DFT results

Al<sub>6</sub>N<sub>5</sub>P (space group P3m1, No. 156) by PBE+D3(BJ) => heat of formation -1.18 eV per atom
CaZrC4 (space group P-1), +1.2% biaxial strain in the (001) plane by PBE => mean atomic volume 13.4 Å^3/atom
hexagonal diamond silicon by r2SCAN => CBM effective mass 0.27 m₀; vs experiment: Si (phase not stated): electron mass = 0.19 m_e (smallest effective mass)
WPtSe2Te2 (space group P2/m) by rev-vdW-DF2 => heat of formation -0.10 eV per atom